Ca4Au3Sb in I4/mmm, Pt substituting for Au (14-fold site), 1 in 12
functional: hybrid DFT (HSE06)
remark: doubtful
density of states within about 0.4 eV of the Fermi level: 0.370 states/eV per atom

hexagonal Hf3InN2 in P6_3/mmc, hexagonal, point defect Fe_In, 1/6 substitution
functional: MS-PBEl
density of states within about 0.4 eV of the Fermi level: 0.431 states/eV per atom
spin polarisation near the Fermi level: 9.54 %
net spin moment of the cell: 2.077 μB
largest spin moment on one atom: 2.802 μB

La2IrAgZn in P-1, neutral Ag-on-Ir antisite, 30-atom cell
functional: BEEF-vdW
density of states within about 0.4 eV of the Fermi level: 0.770 states/eV per atom

fluorite-type PtSn2 in Fm-3m, Cu substituting for Pt, 12.5% Cu
functional: r2SCAN+rVV10
density of states within about 0.4 eV of the Fermi level: 0.328 states/eV per atom